## MgCa₂O₃(001) slab in Immm, orthorhombic, 4.9 Å film
rigid-ion Morse (force field) results
γ_surf: 1.53 J/m^2

## CuPdTiHf(110) slab in P4mm, tetragonal, 4.5 Å film
DFT (PBEsol) results
γ_surf: 1.86 J/m^2

## K3Na2I5 in Immm, (010) surface, 10.3 Å film
HSE06 hybrid DFT results
γ_surf: 0.08 J/m^2

## HfCaN₂(11-20) slab in R-3m, rhombohedral, 11.4 Å film
HSE06 hybrid DFT results
remark: doubtful: it includes the strain energy of another functional's geometry
γ_surf: 2.24 J/m^2